Crystal  Case  Functional  Remark  ¹⁷⁷Hf Fermi contact hyperfine interaction [MHz]  Axial part (A∥ − A_iso)/2 of the ¹⁷⁷Hf hyperfine tensor [MHz]
ferroelectric orthorhombic HfO2  silicon–tantalum defect pair (Si_Hf–Ta_Hf), charge -2, spin 1/2, about C1 symmetry, nucleus: Hf with 7 O at 2.05 to 2.30 Å, 3.47 Å from the atom with the most spin  DD-PBE0 on HSE06 geometries  hardly checked against measurements for such a metal; the electron may be partly the host's own; the isotropic part lacks core polarization  11.8  -0.27